According to DFT (r2SCAN), interfacial diffusion of Mg along the Ti-terminated Cu(111)–TiN(111) coincidence boundary (4:3 surface unit cells, twist angle 30°, in-plane strain in TiN of -2.4% and -2.4%) (remark: this method missed its lab check; an idealized interface) has a migration energy of the substitutional magnesium–copper vacancy complex along [1̄01] of 0.75 eV and a migration energy of the substitutional magnesium–copper vacancy complex along [12̄1] of 0.75 eV.